Calculated properties

Compound  System  Method  Remark  Result
dissociation of adsorbed CH3CH2CH2C into adsorbed CH3CH2CHC and H on the Ni/Si-terminated NiSi(111) surface  -  RPBE//rev-vdW-DF2  not checked against measurements  reaction energy at infinite separation of the adsorbed species -0.19 eV
a-SiO2 (4.1 OH/nm²)  reaction O-H* + MoCp2H2 → O-MoH(C5H5)2* + H2 (MoCp2H2 = bis(cyclopentadienyl)dihydridomolybdenum), in-plane cell area 1.45 nm²  optB88-vdW//r2SCAN+rVV10  not checked against measurements; one patch of a glass that a learned potential made; the reference surface relaxed to a lower form; the slab has a lower form; the surface rearranged as it relaxed  ΔE, separated reactants → adsorbed products -1.32 eV; overall energy change of reaction from isolated reactants to isolated products -1.23 eV; desorption energy of the gaseous by-product 0.08 eV
reaction Ru(cyclo[C(CHCH3)CHCHCHCH])(dmpd)* → Ru(dmpd)* + cyclo[C(CHCH3)CHCHCHCH]* on Ru(0001)  dmpd: 2,4-dimethylpentadienyl  rev-vdW-DF2  this method puts whole depositions too far uphill  reaction energy at infinite separation of the adsorbed species -0.33 eV
CH3NH2* dissociation to CH3NH* + H* over the hexagonal MoSi2(10-11) surface with Si termination  -  RPBE//rev-vdW-DF2  not checked against measurements  reaction energy at infinite separation of the adsorbed species -0.33 eV
surface reaction Al(CH3)3* + RuF5* ⟶ Al(CH3)3F* + RuF4* on the Al-terminated RuAl(100) slab  -  RPBE//rev-vdW-DF2  this method puts whole depositions too far uphill  reaction energy at infinite separation of the adsorbed species -1.78 eV
loss of the CH3C(O)CHC(CH2)O ligand from Rh(CH3C(O)CHC(CH2)O)* to the Rh(211) surface, leaving Rh*  -  optB88-vdW//rev-vdW-DF2  this method puts whole depositions too far uphill  reaction energy at infinite separation of the adsorbed species 0.37 eV
a-HfO2 (6.7 OH/nm²)  reaction Hf(NMe2)4 → HfC8H24N4(H)* (in which the surface's O-H bond parts, with what it took from the surface in brackets; Hf(NMe2)4 = tetrakis(dimethylamido)hafnium) at a full inhibitor layer of methoxytrimethylsilane (bound by SiMe3(OMe) + H* → SiC3H9* + CH4O; 2.5 per nm²), in-plane cell area 1.19 nm²  optB88-vdW//r2SCAN+rVV10  not checked against measurements; a product has no bond to the surface, and might desorb; one patch of a glass that a learned potential made  ΔE, separated reactants → adsorbed products -1.09 eV
dissociation of adsorbed CH3C(CH2)(CH3)N into adsorbed CH3C(CH2)CH3 and N on Mo(111)  -  rev-vdW-DF2  not checked against measurements  reaction energy at infinite separation of the adsorbed species -0.60 eV
the reaction Ti(NH2)Cl4* → Ti(NH2)Cl3* + Cl* on N/Ti-terminated TiN(100)  -  rev-vdW-DF2  this method puts whole depositions too far uphill  reaction energy at infinite separation of the adsorbed species -0.72 eV
a-TiO2 (4.1 OH/nm²)  reaction [C4H9S]* + MoCl5 → Cl* + [C4H9S]MoCl4 at a full inhibitor layer of butanethiol (bound by BuSH + OH* → C4H9S* + H2O; 2.7 per nm²), less one molecule per cell,, in-plane cell area 1.46 nm²  r2SCAN+rVV10  not checked against measurements; one patch of a glass that a learned potential made; the separated products may be too high  overall energy change of reaction from isolated reactants to isolated products -0.66 eV
hydroxylated m-ZrO2(-111) surface (4.5 bridging OH/nm²)  reaction O-H* + MoCp2H2 → O-MoH(C5H5)2* + H2 (MoCp2H2 = bis(cyclopentadienyl)dihydridomolybdenum), in-plane cell area 1.33 nm²  ωB97M-V//r2SCAN+rVV10  not checked against measurements  ΔE, separated reactants → adsorbed products -0.75 eV; overall energy change of reaction from isolated reactants to isolated products -0.56 eV; desorption energy of the gaseous by-product 0.19 eV
the reaction acac* → CH3C(O)CC(CH3)O* + H* on Al/Ni-terminated NiAl(110)  acac: acetylacetonate  RPBE//rev-vdW-DF2  not checked against measurements  reaction energy at infinite separation of the adsorbed species 0.21 eV
decomposition SiClF* → SiCl* + F* over Ni-terminated δ-Ni2Si(100), indexed with b < a < c  -  optB88-vdW//rev-vdW-DF2  not checked against measurements  reaction energy at infinite separation of the adsorbed species 0.55 eV
reaction N2* → 2 N* on Si-terminated C54-TiSi2(111)  -  rev-vdW-DF2  not checked against measurements  reaction energy at infinite separation of the adsorbed species -2.12 eV
the reaction AlH3(N(CH3)3)* → AlH3* + N(CH3)3* on Al/Ir-terminated IrAl(110)  -  rev-vdW-DF2  this method puts whole depositions too far uphill; a bond is so stretched that an adsorbate may be little more than its pieces  reaction energy at infinite separation of the adsorbed species 0.22 eV
*Al(CH3O)I2 → *Al(CH3O)I + *I on Al3Ta(110) (Al-terminated)  -  rev-vdW-DF2  this method puts whole depositions too far uphill  reaction energy at infinite separation of the adsorbed species 0.47 eV
reaction Rh(CH2CHCH2)(CH2CHCH)* → Rh(CH2CHCH2)* + CH2CHCH* on Si-terminated MnP-type RhSi(011) (axes b < a < c)  -  r2SCAN+rVV10//rev-vdW-DF2  this method puts whole depositions too far uphill  reaction energy at infinite separation of the adsorbed species -0.31 eV
a-Si3N4 with 4.3 NH2/nm² and 4.3 NH/nm²  etch step (*N)3Si(NH2) + HF(g) + NH3(g) → (*N)3SiF + NH3(g) + NH3(g) (HF replacing NH2, with NH3 as the proton's relay), reacting Si initially has N nearest neighbors at 1.72, 1.75, 1.77 and 1.77 Å and loses its bond to the one at 1.72 Å, 1.16 nm² cell  HSE06-D3(BJ)//r2SCAN+rVV10  not checked against measurements; its edge-sharing tetrahedra may be unusually reactive; one patch of a glass that a learned potential made; one site of one small amorphous model; the surface is metastable, as it has a lower form  relative energy of the separated products (separated reactants = 0) -0.95 eV; reaction energy ΔEr (free reactants to adsorbed products, desorption excluded) -1.61 eV; total desorption energy of the two gaseous products 0.66 eV
amorphous Al2O3 with 7.2 OH per nm²  reaction O-H* + MoOCl4 → O-MoOCl3* + HCl at a full inhibitor layer of acetylacetone (enol) (bound by Hacac + OH* → C5H7O2* + H2O; 3.6 per nm²), 1.11 nm² cell  rev-vdW-DF2//r2SCAN+rVV10  not checked against measurements; a product has no bond to the surface, and might desorb; one patch of a glass that a learned potential made; the slab has a lower form  ΔE, separated reactants → adsorbed products 1.18 eV; overall energy change of reaction from isolated reactants to isolated products 0.21 eV
*SiHI → *SiI + *H on TaSi2(10-12) (Si-terminated)  -  rev-vdW-DF2  not checked against measurements  reaction energy at infinite separation of the adsorbed species -0.29 eV
bare In0.5Ga0.5As(110)  etch step *AsH2 + *AsH → *As + AsH3(g) (AsH3 forming from AsH2 and a neighbouring AsH; once the site has reacted with 3 HF), 1.46 nm² cell  rev-vdW-DF2//r2SCAN+rVV10  not checked against measurements; the alloy is an ordered stand-in; the initial surface may have a lower form  ΔE_rxn including desorption of the products 1.20 eV; ΔE_rxn before desorption of the products 0.58 eV
reaction Co(Cp)* + H* → Co* + CpH* on Si-terminated CoSi2(111)  -  rev-vdW-DF2  this method puts whole depositions too far uphill  reaction energy at infinite separation of the adsorbed species 0.98 eV
dissociation of adsorbed CH3CH(CH2)OH into adsorbed CH3CH(CH)OH and H on Co(0001)  -  rev-vdW-DF2  not checked against measurements  reaction energy at infinite separation of the adsorbed species -0.20 eV
wurtzite CoO(0001) with 5.7 bridging OH per nm² (a model of cobalt's native oxide)  reaction HfCl4 → HfCl3* + Cl* at a full inhibitor layer of acetic acid (bound by AcOH + OH* → C2H3O2* + H2O; 5.7 per nm²), less one molecule per cell,, 1.40 nm² cell  rev-vdW-DF2//r2SCAN+rVV10  not checked against measurements; other bonds change too; this method nearly closes the oxide's gap  ΔE, separated reactants → adsorbed products -1.34 eV
Si(111) capped by a monolayer of H, one on each topmost Si  etch step (*Si)3SiH + F2(g) → (*Si)3SiF + HF(g) (F2 replacing H), 1.15 nm² slab cell  RPBE//r2SCAN+rVV10  not checked against measurements  ΔEr from isolated reactants to desorbed products -6.25 eV; energy of the adsorbed products relative to the separated reactants, before desorption -6.21 eV; product desorption energy -0.03 eV
*CCN → *C2 + *N on NiSi2(111) (Si-terminated)  -  rev-vdW-DF2  not checked against measurements  reaction energy at infinite separation of the adsorbed species 1.32 eV
*C2H5 + *O → *C2H4 + *OH on W(110)  -  RPBE//rev-vdW-DF2  not checked against measurements  reaction energy at infinite separation of the adsorbed species 0.74 eV
otherwise clean Si(001)-2×1 with one C atom in the nearest top site of the same kind that isn't bonded to the site  reaction H* + H* → H2(g) (recombinative desorption) at neighbouring atoms of two dimers in one row (Si-H and Si-H), in-plane supercell area 2.36 nm²  HSE06-D3(BJ)//r2SCAN+rVV10  not checked against measurements; a bare dimer is flat rather than buckled in some state; a state with two lone dangling bonds may have a lower, spin-polarized form  overall reaction energy, products separated 1.90 eV; energy of reaction to the adsorbed products (desorption not included) 2.05 eV
surface reaction ScI2(ads) + H(ads) → ScI(ads) + HI(ads) on Al/Sc-terminated Al3Sc(111)  -  RPBE//rev-vdW-DF2  this method puts whole depositions too far uphill  reaction energy at infinite separation of the adsorbed species 2.48 eV
Cu2O(100) with 5.6 bridging OH per nm² (a model of copper's native oxide)  reaction WCl5 → WCl4* + Cl* (with one of the surface's O pulled off it and onto the W, so that the unit has no bond to the surface), 1.43 nm² cell  HSE06-D3(BJ)//r2SCAN+rVV10  not checked against measurements; other bonds change too  ΔE, separated reactants → adsorbed products -2.68 eV
CCHCHCHCC(ads) → CHCHCHC(ads) + C2(ads) on Si-terminated t-WSi2(112)  -  optB88-vdW//rev-vdW-DF2  not checked against measurements  reaction energy at infinite separation of the adsorbed species 0.80 eV
amorphous Ta2O5 with 4.7 OH per nm²  reaction O-H* + MoO2Cl2 → O-MoO2Cl* + HCl, 1.27 nm² cell  rev-vdW-DF2//r2SCAN+rVV10  not checked against measurements; one patch of a glass that a learned potential made; other bonds change too; the slab has a lower form  ΔE, separated reactants → adsorbed products -1.18 eV; overall energy change of reaction from isolated reactants to isolated products -0.83 eV; desorption energy of the gaseous by-product 0.35 eV